With HSE, we obtain for the (001) surface of orthorhombic Ge1 Ru5 Sc6 (space group Immm) (13.5 Å thin film) a calculated E_gap of 0.0 eV.

Calculations on Zr substituting for Ti in L12 TiAl3 (space group Pm-3m) (1 in 8) with optPBE-vdW yield a substitutional energy of -0.3 eV.